DFT results

With DFT (PBEsol), we obtain for Lu4AlSiNO8 in P21/c, monoclinic a formation energy of -3.18 eV/atom.
With MVS, we obtain for PtPd2Cu in P4/mmm, tetragonal a density of electronic states g(E) within roughly 0.2 eV on either side of the Fermi level of 0.891 states/eV per atom and a ⟨v_F⟩ of 3.967 10⁵ m/s.
With rVV10, we obtain for Cu5Al3 in P3m1 a computed bandgap of 0.00 eV.
With vdW-DF-C09, we obtain for BaSn in P63/mmc, hexagonal a formation energy of -0.58 eV/atom.